crystal & space group & system & method & He-induced change in net cell magnetic moment (one atom added) [μB] \\
\hline
Zr4Ta4N11 & No. 2 & He in an interstitial position (He_i) & DFT-r2SCAN & 0.00 \\
Sc6Hf3C8 & No. 162 & He in an interstitial position (He_i) & DFT-r2SCAN & 0.00 \\
BaNi2Pt6HgSi8 & No. 1 & He in an interstitial position (He_i) & DFT-PBEsol & 0.00 \\
LuNb4O8 & No. 187 & He in an interstitial position (He_i) & DFT-r2SCAN & 0.00 \\